DFT results

According to rev-vdW-DF2, an ordered monolayer of the thiol C8H18S (R-SH → RS* + ½ H2, R = octyl) on clean Co(0001) (5.44 molecules/nm², 2 per cell) (remark: not checked against measurements; uncertain by about 0.2 μB) has a coating-induced spin moment change of the ferromagnetic slab of -0.5 μB per molecule.